cubic Pd1 Pt1 Ru6 in #225; PBEsol+DMFT; largest lasting moment of a d shell in the paramagnet: 0.179 μB; largest instantaneous moment of a d shell: 1.595 μB; mass enhancement of the quasiparticles: 1.236
CuAl2-type FeGe2, +0.75% uniaxial strain along [001]; PBEsol+DMFT; largest lasting moment of a d shell in the paramagnet: 0.912 μB; largest instantaneous moment of a d shell: 1.893 μB; mass enhancement of the quasiparticles: 2.527
orthorhombic Ba1 Co1 Er2 O5 in #71; PBEsol+DMFT; largest lasting moment of a d shell in the paramagnet: 2.786 μB; largest instantaneous moment of a d shell: 2.833 μB
trigonal Co7 Ni2 Rh1 in #156; PBEsol+DMFT; largest lasting moment of a d shell in the paramagnet: 1.043 μB; largest instantaneous moment of a d shell: 1.692 μB; mass enhancement of the quasiparticles: 2.265
L10 CoPt in P4/mmm, -1.5% biaxial strain in the (001) plane; PBEsol+DMFT; largest lasting moment of a d shell in the paramagnet: 1.171 μB; largest instantaneous moment of a d shell: 1.762 μB; mass enhancement of the quasiparticles: 2.599
hexagonal Al1 C2 Nb2 Zr1 in #194; PBEsol+DMFT; largest lasting moment of a d shell in the paramagnet: 0.030 μB; largest instantaneous moment of a d shell: 1.685 μB; mass enhancement of the quasiparticles: 1.060
orthorhombic Mo1 Si1 Ta1 in #62; PBEsol+DMFT; largest lasting moment of a d shell in the paramagnet: 0.125 μB; largest instantaneous moment of a d shell: 1.718 μB; mass enhancement of the quasiparticles: 1.065
tetragonal C1 Cd1 Mn1 Sc2 in #123; PBEsol+DMFT (remark: not the ground state); largest lasting moment of a d shell in the paramagnet: 1.191 μB; largest instantaneous moment of a d shell: 2.226 μB; mass enhancement of the quasiparticles: 1.854